Calculated properties

r2SCAN molecular dynamics gives the recoil ejection of O from the surface of fluorinated monoclinic-HfO₂(001) slab with 7.6 bridging F atoms/nm² (kick 50° from the outward normal at a random open azimuth to the O atom, which has 2 O-Hf bonds to the surface and lies 0.21 Å below the highest atom, 1.06 nm² cell at 0 K, one trajectory after a recoil of 16.74 eV) a restoring force on O at 5.84 fs of 2.36 eV/Å, a restoring force on O at 12.24 fs of 5.32 eV/Å, a restoring force on O at 20.28 fs of 3.10 eV/Å, a restoring force on O at 32.16 fs of 1.36 eV/Å, a restoring force on O at 47.57 fs of 0.27 eV/Å and a restoring force on O at 63.66 fs of 0.08 eV/Å.